{"compound": "trigonal diiron silicide", "space_group": "P-3m1", "method": "DFT-r2SCAN", "bulk modulus [GPa]": 242}
{"compound": "CaGeN", "space_group": "C2/m", "method": "DFT-r2SCAN", "bulk modulus [GPa]": 72}
{"compound": "ZrNiAl-type ErAgSn", "method": "DFT-r2SCAN", "bulk modulus [GPa]": 82}
{"compound": "cubic IrAsTe", "space_group": "P213", "method": "DFT-r2SCAN", "bulk modulus [GPa]": 152}
{"compound": "rhombohedral Li2Ta4O11", "space_group": "R-3c", "method": "DFT-r2SCAN", "bulk modulus [GPa]": 170}
{"compound": "BaSi6ON8", "space_group": "Imm2", "method": "DFT-r2SCAN", "bulk modulus [GPa]": 180}
{"compound": "tetragonal ordered Hf0.75Zr0.25O2", "space_group": "I-42m", "method": "r²SCAN+rVV10", "bulk modulus [GPa]": 206}
{"compound": "monoclinic K2BH4", "space_group": "P21/m", "method": "DFT-r2SCAN", "bulk modulus [GPa]": 7}
{"compound": "tetragonal lanthanum tetraboride", "space_group": "P4/mbm", "method": "DFT-r2SCAN", "bulk modulus [GPa]": 173}
{"compound": "tetragonal LaCr2Si2C", "space_group": "P4/mmm", "method": "DFT-PBEsol", "bulk modulus [GPa]": 163}
{"compound": "trigonal Ta3Fe8Ga", "space_group": "P3m1", "method": "DFT-r2SCAN", "bulk modulus [GPa]": 181}
{"compound": "RbBaSiO3(OH)", "space_group": "P21", "method": "DFT-r2SCAN", "bulk modulus [GPa]": 61}
{"compound": "hexagonal titanium monosulphide", "space_group": "P-6m2", "method": "DFT-r2SCAN", "bulk modulus [GPa]": 149}
{"compound": "La4Mg3Ni2", "space_group": "P2/m", "method": "DFT-r2SCAN", "bulk modulus [GPa]": 37}
{"compound": "BiZrO4", "space_group": "P-1", "method": "DFT-r2SCAN", "bulk modulus [GPa]": 116}
{"compound": "Ga4SbAs3", "space_group": "P-43m", "method": "r²SCAN+rVV10", "bulk modulus [GPa]": 69}
{"compound": "tetragonal Hg2SnSe4", "space_group": "I-4", "method": "DFT-r2SCAN", "bulk modulus [GPa]": 30}
{"compound": "orthorhombic boron thiophosphate", "space_group": "I222", "method": "r²SCAN+rVV10", "bulk modulus [GPa]": 20}
{"compound": "orthorhombic CaAgPO4", "space_group": "Cmcm", "method": "DFT-r2SCAN", "bulk modulus [GPa]": 103}
{"compound": "trigonal NiTiTeO6", "space_group": "P-31c", "method": "r²SCAN+U", "bulk modulus [GPa]": 150}
{"compound": "triclinic Hg2Mo2O7", "space_group": "P-1", "method": "DFT-r2SCAN", "bulk modulus [GPa]": 45}
{"compound": "Zr3HgO", "space_group": "Cmcm", "method": "DFT-r2SCAN", "bulk modulus [GPa]": 145}
{"compound": "tetragonal CuCdF4", "space_group": "I4/mcm", "method": "DFT-r2SCAN", "bulk modulus [GPa]": 104}
{"compound": "orthorhombic ordered Mg0.5Zn0.5S", "space_group": "Pna21", "method": "DFT-r2SCAN", "bulk modulus [GPa]": 68}
{"compound": "monoclinic CsAlS2", "space_group": "C2/c", "method": "DFT-r2SCAN", "bulk modulus [GPa]": 17}
{"compound": "Sc2Mn3Fe", "space_group": "Cmcm", "method": "DFT-r2SCAN", "bulk modulus [GPa]": 76}
{"compound": "orthorhombic YRuB2", "space_group": "Pnma", "method": "DFT-r2SCAN", "bulk modulus [GPa]": 191}
{"compound": "Ba4Bi2O", "space_group": "I4mm", "method": "r²SCAN+rVV10", "bulk modulus [GPa]": 34}
{"compound": "orthorhombic Sr2Pb2CuFeO6", "space_group": "Pnc2", "method": "r²SCAN+U", "bulk modulus [GPa]": 84}
{"compound": "monoclinic CoAsP", "space_group": "P21/c", "method": "DFT-r2SCAN", "bulk modulus [GPa]": 158}
{"compound": "trigonal Nb3Fe8Al", "space_group": "P3m1", "method": "DFT-r2SCAN", "bulk modulus [GPa]": 162}
{"compound": "TiIn", "space_group": "P4/mmm", "method": "DFT-r2SCAN", "bulk modulus [GPa]": 94}